{"compound": "β-Si₃N₄", "space_group": "P6₃/m", "system": "Siᵢ, net spin 0 μB at charge -2 and 1 μB at charge -3", "method": "DD-r2SCAN", "remark": "a lower electronic state was found; such values missed their lab check", "relaxation energy in charge state -2, from the equilibrium geometry of charge state -3 [eV]": 1.48, "relaxation energy in charge state -3, from the equilibrium geometry of charge state -2 [eV]": 1.94}